{"formula": "monoclinic ZrO2", "sg": "P21/c", "case": "Sc on Zr's site, charge -1, atom: O with 2 Zr at 2.03 to 2.12 Å and 1 Sc at 2.07 Å, 2.1 Å from the defect", "xc": "HSE06 ΔSCF on r2SCAN geometries", "remark": "such values missed their lab check", "oxygen 1s core-electron binding energy minus its value at the same site in the defect-free lattice [eV]": -0.49, "O 1s XPS chemical shift vs. the mean of all oxygen sites in the defect-free crystal [eV]": -0.74}
{"formula": "InGaZnO₄ in the amorphous phase", "case": "Zn atom (bonded to 4 O and 1 H; to 5 O without the defect; 1.83 Å from the defect) at an O vacancy holding two H (charge +2; as one H on metal and a hydroxyl; the missing O was bonded to 1 In, 1 Ga and 1 Zn; nearest metals Zn at 1.9 Å, Ga at 2.0 Å, In at 2.5 Å, Ga at 2.7 Å and Ga at 3.1 Å)", "xc": "DFT-r2SCAN", "remark": "not checked against measurements; a learned potential made the glass; without the cell's charged background, about 0.2 eV higher per unit of positive charge; with the core hole its sign may differ", "initial-state Zn 1s binding energy relative to the average for zinc in the defect-free film [eV]": 0.60, "Zn 1s binding energy shift without final-state effects, relative to the same atom in the absence of the defect [eV]": 0.47}
{"formula": "single Mo atom adsorbed on Zr(0001)", "xc": "transition-state theory on PBEsol", "remark": "the same calculation in r2SCAN+rVV10 missed its lab check on barriers; a lower route may have been missed; functionals disagree on its spin", "hop frequency per pathway in the easiest direction at 25 °C [s⁻¹]": 200000, "hop frequency per pathway in the easiest direction at 100 °C [s⁻¹]": 5.2e+06, "hop frequency per pathway in the easiest direction at 250 °C [s⁻¹]": 2.1e+08, "hop frequency per pathway in the easiest direction at 400 °C [s⁻¹]": 1.7e+09}
{"formula": "CF₃CFCF₂CF₂CF₂CF₃⁺ (rearranged) + F + 2e⁻ channel in the electron ionization of gas-phase C₆F₁₄", "case": "parent molecule: perfluorohexane", "xc": "r2SCAN-D4//ωB97X-D3(BJ)", "thermodynamic threshold energy at 0 K [eV]": 14.14}
{"formula": "pristine TiN(100)", "case": "reaction InCp → C5H4In* + H* (by C-H scission, with the H going to the surface's N; InCp = (cyclopentadienyl)indium), surface cell area 1.16 nm²", "xc": "r2SCAN+rVV10", "remark": "its electronic state is in doubt", "bond distance of the new H-N bond in the final state [Å]": 1.04}
{"formula": "bare Mo(110)", "case": "ordered monolayer of the phosphonic acid C11H23O3P (R-PO(OH)2 → RPO3H* + ½ H2, R = undec-10-enyl), 4.09 molecules per nm², 2 per cell", "xc": "optB88-vdW on rev-vdW-DF2 geometries", "remark": "this kind of calculation missed its lab check; such changes were mostly too negative; noisy by about 0.05 eV", "work function change upon coating [eV]": -2.26}
{"formula": "a-SiO₂ with a surface OH coverage of 4.1 per nm²", "case": "WF6 adsorbed on a full inhibitor layer of bis(dimethylamino)dimethylsilane (bound by SiMe2(NMe2)2 + H* → SiC4H12N* + C2H7N; 2.1 per nm²), less one molecule per cell,, surface cell area 1.45 nm²", "xc": "transition-state theory on r2SCAN+rVV10", "remark": "not checked against measurements; one patch of a glass that a learned potential made; the reference layer relaxed to a lower form; the slab has a lower form; with estimated vibrations", "log10 of the molecular desorption rate constant in s⁻¹ at 250 °C": 12.5}
{"formula": "amorphous In-Ga-Zn oxide (In:Ga:Zn = 1:2:1)", "case": "O atom (neighbours Ga at 1.85 Å (which has 4 O), Zn at 1.94 Å (5 O), In at 2.10 Å (6 O); H at 2.10 Å; 2.1 Å from the defect) at interstitial H (charge 0; as unbonded H; nearest metals Zn at 2.3 Å, Ga at 2.5 Å, Zn at 2.7 Å, Ga at 2.7 Å and In at 2.7 Å)", "xc": "HSE06 on r2SCAN geometries", "remark": "a learned potential made the glass; this form is never the stable one in HSE06", "s-projected atomic spin population (PAW sphere) [electrons]": 0.008, "α minus β p-electron population in the atom's PAW sphere [electrons]": 0.084}